{"formula": "GdS₂Tl", "sg": "R3̄m, #166", "xc": "r²SCAN+rVV10", "modulus of rigidity [GPa]": 28.7, "modulus of elasticity in tension [GPa]": 72.6, "Poisson's ratio (μ)": 0.26, "density ρ [g cm⁻³]": 6.72, "bulk modulus of elasticity [GPa]": 51.2, "universal anisotropy index A^U": 0.64}